First-principles data

r²SCAN+rVV10 run on tetragonal (P4mm) PbTiO3(001) sandwiched between short-circuited Pt(001) electrodes, 13 cation planes thick, ending in PbO, fcc Pt strained to fit the film, abrupt single-domain model, planes counted from the interface that the polarization points away from (remark: not checked against measurements) finished: average Bader charge of the cations in cation plane 13 = 1.17 e